DFT results

RPBE ΔSCF on r2SCAN+rVV10 geometries run on bare W(110), surface W atom (bonded to H and 10 W, and to Mo of the adsorbate; level with the adsorbate-free surface's top heavy atom) beside reacted Mo(NMe2)4 (split into C8H22MoN4 (on W) and 2 × H (on W)), coverage 0.88 per nm² (remark: its lab check passed, but had no case like this; other products may be lower) finished: W 4f7/2 binding energy (referenced to the Fermi level, calibrated to one measured line) = 31.08 eV, tungsten 4f7/2 core-electron binding energy shift (ΔCEBE) from the same level in the substrate = -0.31 eV